At the r2SCAN+D3(BJ) level, a 2D sheet of CdSnS2 (space group R3m, #160) (2 monolayers) shows an energy of cleavage of 0.34 J m-2.
According to PBE+D3(BJ), a sheet of ZrSe2 (space group P63/mmc) (3 layers) has an energy of cleavage of 0.45 J m-2.
At the rev-vdW-DF2 level, a sheet of GeBi2Te4 (space group R-3m) (2 layers) shows an energy of cleavage of 0.33 J m-2.
According to PBE+D3(BJ), a 2D sheet of MoSTe (space group P6_3mc, #186) (1 layer thick) has an energy of cleavage of 0.69 J m-2.
At the PBE+D3(BJ) level, a 2D sheet of Cd2ZnCl6 (space group C2/m, #12) (1 layer thick) shows an energy of cleavage of 0.19 J m-2.
At the PBE+D3(BJ) level, a 2D sheet of BiSbSeTe2 (space group R3m, #160) (1 layer thick) shows an energy of cleavage of 0.44 J m-2.
According to DFT (LDA), a 2D sheet of SnCuO2 (space group P4mm, #99) (2 monolayers) has an energy of cleavage of 0.48 J m-2.
At the MACE-MPA-0+D3(BJ) (machine-learned potential) level, a 2D sheet of Sb2STe2 (space group R3m, #160) (2 monolayers) shows an energy of cleavage of 0.53 J m-2.